First-principles data

MnP-type PdSi(010) surface (space group Pnma), 5.2 Å film by PET-OMAD-S (machine-learned potential) -> surface energy 1.5 J/m^2
cubic LiCa2Mg(110) surface (space group Fm-3m), 11.2 Å film by PBE -> surface energy 0.5 J/m^2
orthorhombic AgCuPdSn(100) surface (space group Pmn2_1), 6.8 Å film by PBEsol -> surface energy 1.0 J/m^2
tetragonal Ir2Pd(100) surface (space group I4/mmm), 5.5 Å film by PBEsol (remark: doubtful: it includes the strain energy of another functional's geometry) -> surface energy 2.9 J/m^2
RuB2 (space group Pmmn), (100) surface, 7.1 Å film by rVV10 (remark: doubtful: it includes the strain energy of another functional's geometry) -> surface energy 2.8 J/m^2
trigonal Zr3CN2(10-10) surface (space group P-3m1), 11.3 Å film by PBEsol -> surface energy 3.0 J/m^2
orthorhombic ordered FeGe0.5Si0.5(010) surface (space group Pmn2_1), 16.5 Å film by MACE-MPA-0 (machine-learned potential) -> surface energy 1.9 J/m^2
hexagonal Ta2VN3(10-11) surface (space group P-62m), 9.6 Å film by SevenNet-0 (machine-learned potential) -> surface energy 1.2 J/m^2
orthorhombic MoCr2Ge6(001) surface (space group C222), 13.4 Å film by SevenNet-0 (machine-learned potential) -> surface energy 0.9 J/m^2
HfZrH4 (space group C2/m), (010) surface, 3.5 Å film by PBEsol (remark: doubtful: it includes the strain energy of another functional's geometry) -> surface energy 1.8 J/m^2
LiBeBO3 (space group P-1), (010) surface, 4.0 Å film by PBEsol -> surface energy 1.3 J/m^2
CaF2-type NiSi2(111) surface, 6.3 Å film by SevenNet-0 (machine-learned potential) -> surface energy 0.8 J/m^2